r²SCAN predicts that BaAg$_3$Ga$_2$ in No. 191 has a permittivity at 633 nm (ε1) of -15 and a permittivity at 633 nm (ε2) of 17.

r²SCAN gives WPd$_6$Pt in No. 38 a permittivity at 633 nm (ε1) of -3.7 and a permittivity at 633 nm (ε2) of 29.

r²SCAN gives DyAuAl in No. 62 a permittivity at 633 nm (ε1) of -4.3 and a permittivity at 633 nm (ε2) of 17.

r²SCAN predicts that Sr2PdAgIn4 in Amm2 has a permittivity at 633 nm (ε1) of -1.1 and a permittivity at 633 nm (ε2) of 18.